Simulation summary

compound & case & functional & remark & result \\
\hline
attack of HF(aq) that breaks the Si–N bond of Si(OH)$_{3}$-NH$_{2}$ (a cluster representing silicon nitride) & no further explicit waters, etchant at 1 mol/L, associative path & ωB97M-V/C-PCM//B3LYP-D4 & this method missed its lab check; ωB97M-V's Si-N barriers are far below those from measured etch rates & ΔG‡(25 °C, largest rise from reactants or any earlier minimum) 19.8 kJ mol⁻¹; decadic logarithm of the Eyring–Polanyi rate per bond in s⁻¹ at 25 °C with etchant at 1 mol dm⁻³ 9.3 \\
HCOOH(a) → HCOO(a) + H(a) on the Ru(0001) surface with a preadsorbed chlorine density of 5.9 atoms/nm² & 1.02 nm² surface supercell & harmonic transition-state theory on optB88-vdW//rev-vdW-DF2 & the same calculation in rev-vdW-DF2 missed its lab check on clean surfaces' barriers; any barrier to entering the layer is left out & log10 of the reactive sticking coefficient at 300 °C, neglecting site blocking by the layer 0.0 \\